Simulation summary

With r2SCAN+rVV10, we obtain for W₂MoTe₆ in P3m1 a volume of 26.6 Å3/atom.